Simulation summary

hexagonal Y5Ge3 (space group P6_3/mcm), substitutional Sb impurity at the Ge site (SbGe), substitution level 1/12 | GGA-PBEsol | substitutional energy: -0.39 eV
trigonal Cd5HgSeTe5 (space group P3m1), substitutional Sb impurity at the Hg site (SbHg), substitution level 1/4 | GGA-PBEsol (remark: doubtful) | substitutional energy: 1.52 eV
L12 AuCu3 (space group Pm-3m), Zn substituting for Au, 1 in 8 | HSE06 | substitutional energy: 0.12 eV
hexagonal Ta4ZnGaC2 (space group P-6m2), substitutional Cd impurity at the Ga site (CdGa), substitution level 1/4 | TM (remark: doubtful: it includes the strain energy of another functional's geometry) | substitutional energy: 0.99 eV
double perovskite Ba2CdWO6, substitutional Li impurity at the Cd site (LiCd), substitution level 1/4 | r²SCAN (remark: doubtful) | substitutional energy: 0.36 eV
tetragonal AuCu2AlS4 (space group I-42m), substitutional Cd impurity at the Al site (CdAl), substitution level 1/4 | HSE06 | substitutional energy: 2.55 eV
Li4TeO5 (space group P-1), S substituting for O (site 5 of 5), 1 in 20 | r²SCAN | substitutional energy: 3.53 eV
tetragonal NaAlSi (space group P4/nmm), substitutional Ge impurity at the Si site (GeSi), substitution level 1/8 | LDA | substitutional energy: -0.35 eV
trigonal ZrSiC2 (space group P3m1), substitutional Nb impurity at the Zr site (NbZr), substitution level 1/9 | PET-OMAD-S+D3(BJ) (machine-learned potential) | substitutional energy: 0.04 eV
hexagonal ScNbC2 (space group P6_3/mmc), substitutional W impurity at the Sc site (WSc), substitution level 1/8 | r²SCAN | substitutional energy: 0.76 eV
tetragonal BaMg2P2 (space group I4/mmm), substitutional Te impurity at the P site (TeP), substitution level 1/18 | GGA-PBEsol (remark: doubtful) | substitutional energy: 0.13 eV
monoclinic Ga5AlAsSb5 (space group Pm), substitutional Sn impurity at the Ga site (SnGa) (site 5 of 5), substitution level 1/20 | GGA-PBEsol (remark: doubtful) | substitutional energy: 0.50 eV
monoclinic BaCu6SeTe6 (space group P2), substitutional I impurity at the Te site (ITe) (site 2 of 4), substitution level 1/12 | BEEF-vdW (remark: doubtful: it includes the strain energy of another functional's geometry) | substitutional energy: -0.38 eV
orthorhombic Ca2Ni3GaSi4 (space group C222), substitutional Ag impurity at the Ni site (AgNi) (4-fold site), substitution level 1/9 | PET-OMat-S (machine-learned potential) | substitutional energy: 0.70 eV
tetragonal PdTl2Br2Cl4 (space group I4/mmm), substitutional Zn impurity at the Tl site (ZnTl), substitution level 1/8 | PET-OMAD-S (machine-learned potential) | substitutional energy: 0.81 eV
monoclinic AgBi2O3F (space group P2_1/m), substitutional Ca impurity at the Ag site (CaAg), substitution level 1/4 | GGA-PBEsol | substitutional energy: -3.93 eV
orthorhombic Ba2VN3 (space group Cmcm), substitutional C impurity at the N site (C_N) (6-fold site), substitution level 1/18 | r²SCAN | substitutional energy: 3.15 eV
cubic RhPtSi (space group F-43m), substitutional Zn impurity at the Pt site (ZnPt), substitution level 1/8 | HSE06 | substitutional energy: 1.17 eV
orthorhombic Ca2HfPt7P3 (space group F222), substitutional Pd impurity at the Pt site (PdPt) (site 2 of 4), substitution level 1/14 | r²SCAN | substitutional energy: 0.35 eV
ZrNb3V8 (space group P3m1), Ta substituting for V (site 2 of 4), 1 in 24 | LDA (remark: doubtful: it includes the strain energy of another functional's geometry) | substitutional energy: 0.19 eV
monoclinic HfZr2TaSe8 (space group C2/m), substitutional Sb impurity at the Se site (SbSe) (site 4 of 4), substitution level 1/16 | LDA (remark: doubtful: it includes the strain energy of another functional's geometry) | substitutional energy: 2.09 eV
trigonal Pt2Al3 (space group P-3m1), substitutional Ga impurity at the Pt site (GaPt), substitution level 1/18 | MACE-MPA-0 (machine-learned potential) | substitutional energy: 2.70 eV
La2PdAu3Ge4 (space group P-4m2), Ga substituting for Ge (site 2 of 3), 1 in 16 | r2SCAN+SOC (remark: doubtful: it includes the strain energy of another functional's geometry) | substitutional energy: -0.52 eV
GaSn2Sb (space group I-42d), Cd substituting for Ga, 1 in 8 | rev-vdW-DF2 (remark: doubtful: it includes the strain energy of another functional's geometry) | substitutional energy: 0.57 eV